Simulation summary

crystal; symmetry; system; method; enthalpy of formation [eV atom⁻¹]
CuB2O4; I-4, #82; -; r2SCAN+U; -2.1
Sr5GeP2; P21/c, #14; -; hybrid DFT (HSE06); -0.9
HfNb2O5; P-1; -; DFT (r2SCAN); -3.0
VAg2LiO4; P2/c, #13; -; DFT (r2SCAN); -1.7
NiY2SrO5; P212121, #19; -; r2SCAN+U; -3.0
Mg5B2; Cmmm, #65; -; DFT (r2SCAN); 0.0
Bi2TaTi; C2/m, #12; -; r2SCAN+rVV10; 0.0
Ga4Y2Ge3; Cm, #8; no spin; DFT (r2SCAN); -0.5
InTbSb2; P4/mmm, #123; -; r2SCAN+rVV10; -0.6
TiRu2O6; P42/mnm; -; DFT (r2SCAN); -1.9
CuIn2GeO6; P21/m; -; DFT (r2SCAN); -1.6
HfAl2N3; P63mc, #186; -; DFT (r2SCAN); -1.4
Ga5Co4Mn3; P2/m, #10; -; DFT (r2SCAN); -0.2
Sr3AlWN5; P21/c; -; DFT (r2SCAN); -1.2
V3Al; Pm-3n; -; DFT (PBEsol); -0.1
HfGeAs2; Pmm2, #25; -; r2SCAN+rVV10; -0.5
Sc(AsF6)F2; R-3m; -; r2SCAN+rVV10; -2.9
ZnBe2S3; C2; -; r2SCAN+rVV10; -1.1
GaRh2B; P-3m1, #164; -; DFT (r2SCAN); -0.5
Au5Fe2As3; Pm, #6; -; r2SCAN+rVV10; 0.0
Al2Mn5K3Ge2O18; P1, #1; -; r2SCAN+rVV10; -2.3
MoO; R-3m, #166; -; DFT (r2SCAN); -1.2
Cu4AuPO4; P-1; -; r2SCAN+rVV10; -1.1
Zr2OSe3; R-3m, #166; -; r2SCAN+rVV10; -2.1
SnLa3; Pnma, #62; no spin; DFT (r2SCAN); -0.5
As2TeSeS; P21/c, #14; -; optB86b-vdW; -0.1
Pt3Y2Si; P21/c, #14; -; DFT (r2SCAN); -1.3
MnGeSi2N5; Cm, #8; -; DFT (r2SCAN); -0.6
AgKI2; P-421m, #113; -; r2SCAN+rVV10; -0.9
Mn4SrRb2P4; Amm2, #38; -; r2SCAN+rVV10; -0.8
VIrBi2Te6; P21, #4; -; r2SCAN+rVV10; -0.3
RbBC8; P-62m; -; r2SCAN+rVV10; -0.1